Computed values

We ran HSE12s on a Fe2 Ni1 Pt1(11-20) slab (R-3m) (film thickness 3.9 Å) and found that its mean density of states in a window of roughly ±0.2 eV centred on EF is 0.220 states/eV per atom, its degree of spin polarisation around EF is 37.95 % and its maximum site-projected spin moment is 3.473 Bohr magnetons. When an Ag1 Pt1(10-11) slab (R-3m) (film thickness 4.8 Å) is calculated with HSEsol, the mean density of states in a window of roughly ±0.2 eV centred on EF is 0.601 states/eV per atom. When a Ba1 Fe1 La1 O4(100) slab (I4mm) (film thickness 5.6 Å) is calculated with DFT-PBEsol, the mean density of states in a window of roughly ±0.2 eV centred on EF is 0.398 states/eV per atom, the degree of spin polarisation around EF is -66.33 % and the maximum site-projected spin moment is 3.299 Bohr magnetons. We ran DFT (r2SCAN) on As1 Ca2 P1 Sn2 (P4mm) and found that its mean density of states in a window of roughly ±0.2 eV centred on EF is 0.227 states/eV per atom.